Simulation summary

Compound, Case, Theory, Remark, Result
a shorted capacitor of tetragonal (P4mm) PbZr0.5Ti0.5O3 (001) between Cr(001) electrodes, "17 cation planes thick, ending in (Zr,Ti)O2, ordered alloy, bcc Cr strained to fit the film, abrupt single-domain model", r2SCAN+rVV10, not checked against measurements, out-of-plane strain εzz in the middle of the film (vs. bulk at the same in-plane lattice constants) -0.3 %; bulk ⟨Δz⟩ (mean out-of-plane polar cation–anion offset) 0.42 angstrom
a shorted capacitor of tetragonal (P4mm) BaTiO3 (001) on SrO-ended SrRuO3(001) and under SrO-ended SrMoO3(001), "17 cation planes thick, ending in TiO2, cubic perovskite SrRuO3 and cubic perovskite SrMoO3 strained to fit the film, abrupt single-domain model, polarized away from the top interface", r2SCAN+rVV10, not checked against measurements, out-of-plane strain εzz in the middle of the film (vs. bulk at the same in-plane lattice constants) -0.3 %; bulk ⟨Δz⟩ (mean out-of-plane polar cation–anion offset) 0.14 angstrom
wurtzite-type Zn₀.₆₇Mg₀.₃₃O(0001) capacitor with Ti-terminated TiC(111) electrodes at zero bias, "8-cation-layer film, minority cations ordered in zigzag chains, rocksalt TiC electrodes strained to the film lattice, monodomain", r2SCAN+rVV10, not checked against measurements; the electrode is strained by up to 6.1%; an interface reacted, out-of-plane strain εzz in the middle of the film (vs. bulk at the same in-plane lattice constants) 0.5 %